First-principles data

crystal & symmetry & case & theory & total spin moment per cell [Bohr magnetons] & highest spin magnetic moment among all atomic sites [Bohr magnetons] \\
\hline
Hf3ZrO8 & P-42m & In_Zr defect, 1 in 4 & r²SCAN & 0.999 & 0.038 \\